DFT results

YGaGe₂ (space group P4/mmm) by MACE-MPA-0 (machine-learned potential) -> C44 27.77 GPa, Poisson's ratio from the Hill-averaged bulk and shear moduli 0.358, polycrystalline longitudinal elastic wave velocity vl 4.006 km/s, speed of sound (shear waves, polycrystal) 1.882 km/s, θD from elastic constants 231.8 K
MgRhCuGa (space group F-43m) by HSE06 -> C44 76.90 GPa, Poisson's ratio from the Hill-averaged bulk and shear moduli 0.375
In₄AlAs₄Sb (space group R3m) by PET-MAD-S 1.6+D3(BJ) (machine-learned potential) -> C44 21.02 GPa, Poisson's ratio from the Hill-averaged bulk and shear moduli 0.312, HV (empirical estimate) 3.645 GPa, polycrystalline longitudinal elastic wave velocity vl 4.061 km/s, speed of sound (shear waves, polycrystal) 2.124 km/s, θD from elastic constants 232.5 K
TaVN2 (space group P321) by PET-OMAD-S (machine-learned potential) -> C44 186.5 GPa, Poisson's ratio from the Hill-averaged bulk and shear moduli 0.262, polycrystalline longitudinal elastic wave velocity vl 7.029 km/s, speed of sound (shear waves, polycrystal) 3.993 km/s, θD from elastic constants 607.9 K
TiSiS4 (space group I41/amd) by PET-OMat-S (machine-learned potential) -> C44 47.80 GPa, highest Γ-point phonon frequency of the simulation cell 570.7 cm⁻¹, Poisson's ratio from the Hill-averaged bulk and shear moduli 0.283, polycrystalline longitudinal elastic wave velocity vl 6.814 km/s, speed of sound (shear waves, polycrystal) 3.751 km/s, θD from elastic constants 460.9 K
Ta₂MoPd (space group Fm-3m) by LDA -> C44 102.0 GPa, Poisson's ratio from the Hill-averaged bulk and shear moduli 0.376, polycrystalline longitudinal elastic wave velocity vl 4.805 km/s, speed of sound (shear waves, polycrystal) 2.142 km/s, θD from elastic constants 285.6 K
CaTl2SnSe4 (space group I-42m) by BEEF-vdW -> C44 -0.10 GPa
NaLiO2 (space group P-6m2) by LDA -> C44 -19.10 GPa
Sn₃GeS₂Se₆ (space group P3m1) by LDA -> C44 11.13 GPa, Poisson's ratio from the Hill-averaged bulk and shear moduli 0.276
LiLuOS (space group P4/nmm) by PET-MAD-S 1.6+D3(BJ) (machine-learned potential) -> C44 18.43 GPa, Poisson's ratio from the Hill-averaged bulk and shear moduli 0.277, polycrystalline longitudinal elastic wave velocity vl 4.476 km/s, speed of sound (shear waves, polycrystal) 2.487 km/s, θD from elastic constants 336.8 K
NaBaAgVSe₄ (space group I-4) by SevenNet-0 (machine-learned potential) -> C44 7.68 GPa, Poisson's ratio from the Hill-averaged bulk and shear moduli 0.381, polycrystalline longitudinal elastic wave velocity vl 2.958 km/s, speed of sound (shear waves, polycrystal) 1.296 km/s, θD from elastic constants 142.4 K
BaSr2In4O9 (space group R32) by PBEsol -> C44 21.09 GPa, highest Γ-point phonon frequency of the simulation cell 649.2 cm⁻¹, Poisson's ratio from the Hill-averaged bulk and shear moduli 0.352, polycrystalline longitudinal elastic wave velocity vl 5.228 km/s, speed of sound (shear waves, polycrystal) 2.496 km/s, θD from elastic constants 340.3 K
V3Te (space group Pm-3m) by PBEsol -> C44 97.96 GPa, orientationally averaged unscreened plasma frequency 4.096 eV, direction-averaged resistivity scaling figure of merit (ρ0λ) 9.408 10⁻¹⁶ Ω m², Poisson's ratio from the Hill-averaged bulk and shear moduli 0.397
Ga₂AlP₂Bi (space group I-4m2) by PBEsol -> C44 39.14 GPa, Poisson's ratio from the Hill-averaged bulk and shear moduli 0.288, polycrystalline longitudinal elastic wave velocity vl 4.623 km/s, speed of sound (shear waves, polycrystal) 2.525 km/s, θD from elastic constants 292.4 K
Ga4AlSb5 (space group I-4) by PET-OMAD-S (machine-learned potential) -> C44 35.68 GPa, Poisson's ratio from the Hill-averaged bulk and shear moduli 0.266, HV (empirical estimate) 4.076 GPa, polycrystalline longitudinal elastic wave velocity vl 3.993 km/s, speed of sound (shear waves, polycrystal) 2.256 km/s, θD from elastic constants 244.2 K
cesium metatantalate (CsTaO₃) (space group R-3) by MACE-MPA-0 (machine-learned potential) -> C44 17.34 GPa, Poisson's ratio from the Hill-averaged bulk and shear moduli 0.260, polycrystalline longitudinal elastic wave velocity vl 3.701 km/s, speed of sound (shear waves, polycrystal) 2.108 km/s, θD from elastic constants 259.8 K
CaScCu₂Sn₂ (space group P-3m1) by MACE-MPA-0 (machine-learned potential) -> C44 29.63 GPa, Poisson's ratio from the Hill-averaged bulk and shear moduli 0.249, polycrystalline longitudinal elastic wave velocity vl 4.230 km/s, speed of sound (shear waves, polycrystal) 2.445 km/s, θD from elastic constants 289.5 K
BaCaBiF (space group P4/nmm) by SevenNet-l3i5+D3(BJ) (machine-learned potential) -> C44 2.84 GPa, Poisson's ratio from the Hill-averaged bulk and shear moduli 0.440, polycrystalline longitudinal elastic wave velocity vl 2.511 km/s, speed of sound (shear waves, polycrystal) 0.823 km/s, θD from elastic constants 88.36 K
Ga₃Al₂N₄P (space group R3m) by PET-OMAD-S (machine-learned potential) -> C44 73.70 GPa, Poisson's ratio from the Hill-averaged bulk and shear moduli 0.284, HV (empirical estimate) 11.69 GPa, polycrystalline longitudinal elastic wave velocity vl 7.403 km/s, speed of sound (shear waves, polycrystal) 4.066 km/s, θD from elastic constants 582.8 K
Li2Cd2PBi (space group R3m) by SevenNet-l3i5 (machine-learned potential) -> C44 13.10 GPa, Poisson's ratio from the Hill-averaged bulk and shear moduli 0.355, polycrystalline longitudinal elastic wave velocity vl 2.918 km/s, speed of sound (shear waves, polycrystal) 1.384 km/s, θD from elastic constants 162.7 K
Hg2SiGeP4 (space group I-4) by PET-OMat-S (machine-learned potential) -> C44 50.13 GPa, Poisson's ratio from the Hill-averaged bulk and shear moduli 0.272, polycrystalline longitudinal elastic wave velocity vl 4.535 km/s, speed of sound (shear waves, polycrystal) 2.538 km/s, θD from elastic constants 298.2 K
Au5Cu3 (space group P4/mmm) by EAM (force field) -> C44 60.84 GPa, Poisson's ratio from the Hill-averaged bulk and shear moduli 0.384, polycrystalline longitudinal elastic wave velocity vl 3.393 km/s, speed of sound (shear waves, polycrystal) 1.473 km/s, θD from elastic constants 200.5 K
Hf2Nb2In (space group I4/mmm) by PET-OMat-S (machine-learned potential) -> C44 58.63 GPa, Poisson's ratio from the Hill-averaged bulk and shear moduli 0.324, polycrystalline longitudinal elastic wave velocity vl 4.149 km/s, speed of sound (shear waves, polycrystal) 2.118 km/s, θD from elastic constants 258.0 K
HfSiC₂ (space group P3m1) by PET-OMAD-S+D3(BJ) (machine-learned potential) -> C44 40.71 GPa, Poisson's ratio from the Hill-averaged bulk and shear moduli 0.352, polycrystalline longitudinal elastic wave velocity vl 5.829 km/s, speed of sound (shear waves, polycrystal) 2.785 km/s, θD from elastic constants 398.9 K